Simulation summary

GaTe [Fmm2]
functional: PET-MAD-S 1.6 (machine-learned potential)
remark: doubtful: it includes the strain energy of another functional's geometry
formation energy: -0.45 eV per atom
measured: GaTe (C2/m): formation enthalpy -78 kJ/mol (298 K, calorimetry)

ZrPdNiGa [F-43m]
functional: SevenNet-0 (machine-learned potential)
formation energy: -0.61 eV per atom

CN<sub>2</sub>NbTa<sub>2</sub> [Pm]
functional: PET-OMat-S (machine-learned potential)
formation energy: -0.85 eV per atom

Al<sub>5</sub>Ni<sub>4</sub>Ti [P4/mmm]
functional: r²SCAN
formation energy: -0.64 eV per atom

AsGa<sub>5</sub>N<sub>2</sub>P<sub>2</sub> [Imm2]
functional: MACE-MPA-0 (machine-learned potential)
formation energy: -0.28 eV per atom

Ba<sub>2</sub>ORbSb [P4/mmm]
functional: MS1
formation energy: -1.51 eV per atom

Sr2PdAl3 [P-6m2]
functional: HSE06
formation energy: -0.43 eV per atom

Ag2ZnSnS3Se [Cm]
functional: PBEsol
formation energy: -0.36 eV per atom